{"compound": "amorphous SiO₂ with 4.1 OH/nm²", "system": "reaction O-[C3H9Si]* + MoOF4 → O-MoOF3* + [C3H9Si]F at a full inhibitor layer of (dimethylamino)trimethylsilane (bound by SiMe3(NMe2) + H* → SiC3H9* + C2H7N; 2.8 per nm²), 1.45 nm² slab cell, gas phase at 10 Pa", "method": "transition-state theory on ωB97M-V//r²SCAN+rVV10", "remark": "not checked against measurements; an unconfirmed saddle; one patch of a glass that a learned potential made; the separated products may be too high; the slab has a lower form; with estimated vibrations", "log10 of the net rate per site in s⁻¹ at 250 °C, ignoring competing reactions": -6.7, "log10 of the net rate per site in s⁻¹ at 400 °C, ignoring competing reactions": -5.4, "log10 of the net rate per site in s⁻¹ at 550 °C, ignoring competing reactions": -4.5}
{"compound": "MnP-type PtGe", "space_group": "Pnma, orthorhombic", "system": "r²SCAN geometry, b < a < c setting", "method": "r²SCAN+SOC + Boltzmann transport with a constant relaxation time", "remark": "the same calculation in r2SCAN missed its lab check on Hall coefficients for a constant mean free path; the mean Hall coefficient's sign depends on the scattering that is assumed", "low-field ordinary Hall constant at 295 K for a field applied along the a direction (positive if hole-like) [×10⁻¹⁰ m³/C]": 1.95, "295 K ordinary Hall coeff. (low field, B along b, − for electrons, + for holes) [×10⁻¹⁰ m³/C]": -2.84, "ordinary part of the weak-field Hall coefficient at 295 K for H//c (RH < 0 if electron-like) [×10⁻¹⁰ m³/C]": 3.81, "directional mean of the ordinary Hall coefficient for ωcτ ≪ 1 at 295 K (RH < 0 for electrons) [×10⁻¹⁰ m³/C]": 0.974}